{"compound": "amorphous InGaZnO4 of low density (5.53 g/cm³)", "system": "O atom (bonded to 1 In and 3 Zn; 2.49 Å from the defect) at interstitial H (charge -1; as H on metal; nearest metals Zn at 1.6 Å, Zn at 1.7 Å, In at 2.3 Å, Ga at 3.3 Å and Zn at 3.5 Å)", "method": "r²SCAN", "remark": "not checked against measurements; a learned potential made the glass; usually not the lowest form at this charge; without the cell's charged background, about 0.2 eV higher per unit of positive charge; with the core hole its sign may differ", "initial-state O 1s binding-energy shift (relative to its element's mean in the defect-free film) [eV]": 0.11, "initial-state O 1s binding-energy shift (relative to the same atom without the defect) [eV]": -0.30}